First-principles data

Task: estimate the r²SCAN+rVV10 result for monoclinic Ni3TiTe5 [Pm, no. 6].
Answer: net magnetic moment μ 0.0 Bohr magnetons per atom

Task: estimate the HSE06 hybrid DFT result for orthorhombic Cu3PSe2S2 [Pmn2_1, no. 31].
Answer: computed energy band gap 1.6 eV

Task: estimate the PBEsol+DMFT at 600 K with a fixed double counting result for tetragonal Co2Be [I4/mmm, no. 139].
Answer: magnetic-ion character at the poorer band edge in DMFT, set to 0 if gapless or if a wide band determines the gap 0.00 %

Q: What does HSE06 hybrid DFT give for rhombohedral AsF5 [R32, no. 155]?
A: The computed direct gap E_g^dir is 7.67 eV.

Task: estimate the r2SCAN meta-GGA result for cubic ScMgCu4 [F-43m, no. 216].
Answer: V/N 14 Å3/atom

Q: What does r2SCAN meta-GGA give for cubic Li2ScGa [Fm-3m, no. 225]?
A: The bulk modulus B_0 is 53 GPa.

Q: What does r2SCAN meta-GGA give for monoclinic MgGa2GeN4 [Pc, no. 7]?
A: The V/N is 12 Å3/atom.

Q: What does r2SCAN meta-GGA give for the (010) surface of orthorhombic FeNiSbAs [Pmn2_1, no. 31]?
A: The specific surface energy is 0.8 J m-2.

Q: What does r²SCAN+rVV10 give for trigonal CuSeS3 [P3m1, no. 156]?
A: The V/N is 20 Å3/atom.

Task: estimate the r²SCAN+U result for monoclinic Co2Mn2VO6(PO4) [C2, no. 5] (remark: not an altermagnet).
Answer: maximum spin polarization of the current over all directions 0.00 %, maximum altermagnetic splitting ΔE_max 0.00 eV and average AM spin splitting 0.000 eV

Q: What does r2SCAN meta-GGA give for orthorhombic MgMnN2 [Pnma, no. 62]?
A: The density is 4.14 g/cm³, the decomposition energy ΔE_d (compound minus competing phases) is 211 meV/atom and the cohesive energy is 4.27 eV/atom.

Q: What does r2SCAN meta-GGA give for tetragonal ZnGaMoO4 [P4_322, no. 95]?
A: The computed energy band gap is 1.5 eV.

Task: estimate the r²SCAN+rVV10 result for orthorhombic Bi2Se3 [Pnma, no. 62].
Answer: formation energy -0.4 eV/atom
In experiments on Bi2Se3 (R-3m), the formation enthalpy is -139.95 kJ/mol.

Task: estimate the an independent-particle absorption spectrum (r²SCAN, shifted to HSE06's gap) result for rhombohedral MgSiF6 [R-3, no. 148] (gap: HSE06, wavelength: 157, thickness: 500).
Answer: computed optical absorption edge minus bandgap 0.55 eV, refractive index at a wavelength of 157 nm 1.42 and birefringence Δn at 157 nm 0.001

Task: estimate the r²SCAN+rVV10 result for triclinic Bi2NiSiS6 [P-1, no. 2].
Answer: density 5.46 g/cm³, decomposition energy ΔE_d (compound minus competing phases) 86 meV/atom and cohesive energy 3.80 eV/atom

Task: estimate the r2SCAN meta-GGA result for the (100) surface of cubic Co3Zn [Fm-3m, no. 225].
Answer: E_vac − E_F 4.2 eV

Q: What does r2SCAN meta-GGA give for trigonal V3MnFe2 [P-3m1, no. 164]?
A: The formation energy is -0.1 eV/atom.

Q: What does derived from r²SCAN and from the RPA on formation and cohesion (on r²SCAN's orbitals) give for cubic TiFe [Pm-3m, no. 221]?
A: The shift in formation energy E_f on going from DFT to RPA is -0.13 eV/atom.

Q: What does r2SCAN meta-GGA give for tetragonal VAu4 [I4/m, no. 87]?
A: The bulk modulus B_0 is 145 GPa.

Task: estimate the r²SCAN+rVV10 result for orthorhombic Sn2WO4 [Pbam, no. 55].
Answer: formation energy -1.7 eV/atom

Task: estimate the r²SCAN+rVV10 result for monoclinic CuAuTa2Se5 [P2_1/m, no. 11] (spin-unpolarized).
Answer: V/N 21 Å3/atom

Task: estimate the r²SCAN+rVV10 result for Zn3TeSe2O4 [P21].
Answer: density 5.65 g/cm³, decomposition energy ΔE_d (compound minus competing phases) 150 meV/atom and cohesive energy 3.47 eV/atom

Task: estimate the r2SCAN meta-GGA result for monoclinic SrAg2SnO4 [P2/c, no. 13].
Answer: V/N 16 Å3/atom

Task: estimate the r²SCANh result for Ba2Sm2ZnMn2TiO11 [P1].
Answer: V/N 13 Å3/atom

Task: estimate the r2SCAN meta-GGA result for the (113) surface of tetragonal TaNi9Ga2 [P4/mmm, no. 123].
Answer: E_vac − E_F 4.9 eV

Q: What does r²SCAN+rVV10 give for triclinic LaCu3O2(CO3) [P-1, no. 2]?
A: The formation energy is -1.7 eV/atom.

Q: What does r²SCAN+rVV10 give for triclinic SbI2F [P-1, no. 2]?
A: The V/N is 35 Å3/atom.

Q: What does r2SCAN meta-GGA give for tetragonal Mg5B2 [I4/mcm, no. 140]?
A: The V/N is 17 Å3/atom.

Task: estimate the r2SCAN meta-GGA result for orthorhombic Co2PdGa2 [Immm, no. 71].
Answer: computed energy band gap 0.0 eV

Q: What does the RPA on the bulk modulus (on r²SCAN's orbitals) give for cubic Nb6WBi [Pm-3, no. 200]?
A: The RPA bulk modulus is 185 GPa.

Q: What does r²SCAN+rVV10 give for orthorhombic Cu2RuTe3 [Cmc2_1, no. 36]?
A: The V/N is 21 Å3/atom.

Task: estimate the r2SCAN meta-GGA result for Ti3Ta2N4 [P-3m1].
Answer: V/N 11 Å3/atom